First-principles data

At the r2SCAN meta-GGA level, monoclinic PdNbO4 [P2/c, No. 13] (remark: the magnetic order is undecided) shows a net magnetic moment of 0.00 μB per atom.
According to r2SCAN meta-GGA, rhombohedral Ba2SrGe2 [R-3, No. 148] has a net magnetic moment of 0.00 μB per atom.
According to r2SCAN meta-GGA, rhombohedral Sc2MoN [R-3m, No. 166] has a net magnetic moment of 0.00 μB per atom.
At the r2SCAN meta-GGA level, orthorhombic MnRhPt [Pmm2, No. 25] shows a net magnetic moment of 0.53 μB per atom.
According to r2SCAN meta-GGA, ZrTa2C2 [P-3m1] has a net magnetic moment of 0.00 μB per atom.
At the r2SCAN meta-GGA level, hexagonal BaCaSi [P-62m, No. 189] shows a net magnetic moment of 0.00 μB per atom.
According to r2SCAN+U+rVV10, monoclinic V2OCl4 [P21/m, No. 11] has a net magnetic moment of 0.00 μB per atom.
According to r2SCAN meta-GGA, Y10NiAl3 [P63/mmc] (remark: the magnetic order is undecided) has a net magnetic moment of 0.16 μB per atom.
At the r2SCAN meta-GGA level, orthorhombic InOsO4 [P21212, No. 18] shows a net magnetic moment of 0.00 μB per atom.
At the r2SCAN meta-GGA level, MgFeGa [Pmma] shows a net magnetic moment of 0.00 μB per atom.
At the r2SCAN+rVV10 level, monoclinic Y2Sc2ZrP3 [P21/m, No. 11] shows a net magnetic moment of 0.00 μB per atom.
At the r2SCAN meta-GGA level, cubic CuAl3O6 [Ia-3, No. 206] shows a net magnetic moment of 0.00 μB per atom.